With DFT-PBEsol, we obtain for Ag5Cu2 (space group I4/mmm, tetragonal) a bulk modulus of 129 GPa. With DFT-r2SCAN, we obtain for a (1 1 0)-oriented AgAuMn surface (space group I4mm, tetragonal) (9.4 Å thin film) a density of states within about 0.2 eV of the Fermi level of 0.485 states/eV per atom, a spin polarisation near the Fermi level of -28.77 % and a largest spin moment on one atom of 4.443 μB. With PET-OMAD-S (machine-learned potential), we obtain for C5NbZr4 (space group R-3m, rhombohedral) an elastic constant C44 of 179.7 GPa and a Poisson's ratio (Hill average) of 0.226. With DFT-HSE06, we obtain for Si_Ga in Ga3Ge2O14Sr3Ta (space group P321, trigonal) (sublattice concentration 1/6) (remark: doubtful: it includes the strain energy of another functional's geometry) a substitution energy of -0.2 eV. Calculations on neutral V_Al (site 1 of 2) in Al2Ga5InSb8 (space group P1, triclinic) (supercell of 32 atoms) with DFT-HSE06 yield a calculated widest gap near the Fermi level of 0.262 eV and a calculated gap between filled and empty levels of 0.000 eV. With mBEEF, we obtain for a (0 1 0)-oriented MoSiZr surface (space group Pnma, orthorhombic) (3.5 Å thin film) a calculated band gap of 0.0 eV. With r²SCAN+rVV10, we obtain for Cd2HgTe3 (space group Cmc21) a calculated smallest direct gap of 0.661 eV. Calculations on the (100) surface of KAgSe (space group P4/nmm) (17.8 Å film) with BLYP yield an ionization potential of 3.4 eV. With DFT-HSE06, we obtain for Cl substituting for Mg in MgC2 (space group P42/mnm) (1 in 16) a calculated widest gap near the Fermi level of 1.717 eV, a calculated gap between filled and empty levels of 1.354 eV, a net spin moment of the cell of 1 μB and a largest spin moment on one atom of 0.324 μB. Calculations on AgInTi (space group P63/mmc, hexagonal) with PET-OMAD-S (machine-learned potential) (remark: without LO-TO splitting) yield a highest zone-center phonon frequency of 195 cm⁻¹. With DFT-PBEsol, we obtain for the (10-10) surface of Pb3CdS2Se2 (space group R-3m) (6.0 Å film) a surface energy of 0.5 J/m². With MACE-MPA-0 (machine-learned potential), we obtain for Ru2Ni3Cu2 (space group R3m) (remark: without LO-TO splitting) a highest zone-center phonon frequency of 257 cm⁻¹. With DFT (LDA), we obtain for Pb_Ge in B2CaGeO6 (space group R-3, rhombohedral) (sublattice concentration 1/4) a calculated widest gap near the Fermi level of 3.066 eV and a calculated gap between filled and empty levels of 3.066 eV. Calculations on the (10-10) surface of Ag2V3S6Se (space group P-62m) (9.4 Å film) with DFT-r2SCAN (remark: doubtful) yield a calculated band gap of 0.2 eV. Calculations on a (0 1 0)-oriented BiSb3Te6 surface (space group P21/m, monoclinic) (8.5 Å thin film) with DFT-HSE06 yield an electron affinity of 4.1 eV. With N12-SX, we obtain for Ta3Pt (space group Pm-3n) (remark: doubtful: the average over energy may be far from the value at the Fermi level itself, and can even change the other way) a density of states within about 0.4 eV of the Fermi level of 0.740 states/eV per atom.